Formula, Space group, System, Method, High-frequency dielectric constant ε∞ used in the AMSET calculation
MgGe3Te4, R3m, "temperature: 600, bands: hse06, carriers: holes, doping: 19", perturbation theory (r2SCAN), 31.5
KNaAl2Sb8, P21/m, -, perturbation theory (r2SCAN), 12.3